Computed values

## BaSrCa₂F₈ [P2/m]
PBEsol results
remark: doubtful
directionally averaged hole effective mass (harmonic mean): 3.443 mₑ

## BaAgAs [P6₃/mmc], (112̄0) face, t_film = 6.8 Å
optB88-vdW results
work function: 3.82 eV

## NbWSe₄, 2D sheet
rSCAN results
work function: 5.55 eV

## tetragonal tungsten trioxide [P4/nmm]
GW (G0W0 from PBE) results
calculated electronic band gap: 1.08 eV
measured: WO3 (phase not stated): band gap 2.7 eV (indirect, approximate)

## GaAlP₂ [P3m1], (112̄0) face, t_film = 7.6 Å
LDA results
E_surf: 0.94 J/m^2

## Ni₃Fe [I4/mmm], (100) face, t_film = 3.5 Å
EAM (force field) results
E_surf: 1.85 J/m^2

## zinc-blende gallium nitride, (110) face, t_film = 9.5 Å
r2SCAN results
electron affinity: 3.98 eV
measured: GaN (wurtzite, P63mc): electron affinity 4.2 eV

## InGaPAs [R3m], (112̄0) face, t_film = 12.4 Å
PBEsol+D3(BJ) results
electron affinity: 3.97 eV

## titanium dioxide (TiO₂) [P6₂22], Er_Ti, 1 in every 9 substituted
PBEsol results
total spin moment per cell: 4 μB
largest atomic spin magnetic moment: 3.066 μB

## CdMg₂Zn₂O₅ [Cm]
PBE results
ΔE_mix vs. Cm CdZn₄O₅ and Cm CdMg₄O₅: -6.430 meV atom⁻¹

## Sc₃In₂AlN₆ [P3m1]
PBE results
unit-cell edge length a: 3.490 Å
c lattice constant: 16.37 Å

## NiAl₂ [P3̄m1], neutral Hᵢ, supercell of 27 atoms, under nickel-rich conditions
LDA results
remark: doubtful: it includes the strain energy of another functional's geometry
formation energy E_f: -0.15 eV